DFT results

With PBE, we obtain for HfZrO4 (space group P-4m2) (-0.5% biaxial strain in the (110) plane) a calculated minimum direct band gap of 4.307 eV.
Calculations on TiSiO4 (space group C2) with PBE0 yield a calculated minimum direct band gap of 6.180 eV.